Computed values

- Sc6SiC2I6 (C2/m, no. 12): rev-vdW-DF2 formation enthalpy -1.17 eV/atom